{"formula": "α-cristobalite SiO2(101) with 4.9 single silanols per nm²", "case": "band of the Hf-O stretch of OH bonded to Hf (mixed with the bend of OH bonded to Hf; the higher in wavenumber of 2 such; one mode per cell) at the reacting site before the step Hf-O-H* + ZrCl4 → Hf-O-ZrCl3* + HCl (earlier: HfCl4 binds at O-H and loses Cl as HCl, then H2O replaces the grafted group's Cl with OH, releasing HCl (three times)), 1.6 nm² cell", "xc": "r²SCAN+rVV10", "remark": "less sure, as it couples to atoms that were held", "share of the named motion in the band [%]": 51}